Relaxed structures from a DFT study of the aqueous oxidation of the Ga-P bond of GaCl2(H2O)-PH2 (a cluster model of GaP) by Br2; 3 further explicit waters, multistep oxidation

They can include metastable forms and fragments. Learned potentials proposed many of the starting structures.

An intermediate (2 Br, 2 Cl, 1 Ga, 10 H, 4 O and 1 P atoms, singlet), relaxed in B3LYP-D4 in a continuum of water:
20
pbc="F F F"
O -0.811 -0.428 1.789
Ga 0.802 -0.447 0.604
Cl 1.321 -2.64 0.997
Cl 2.24 0.558 2.115
P 2.841 -0.084 -0.883
Br -2.115 1.364 -2.217
Br 2.9 -0.71 -3.044
O -0.29 -1.055 -1.045
O -3.096 0.151 0.709
O 0.234 1.458 -0.008
H -0.938 -1.244 2.301
H -1.707 -0.2 1.36
H 3.291 1.246 -0.992
H 4.007 -0.713 -0.407
H -0.887 -0.401 -1.494
H -0.82 -1.856 -0.893
H -2.931 0.556 -0.173
H 0.032 2.064 0.726
H -3.565 0.832 1.217
H -0.509 1.549 -0.663
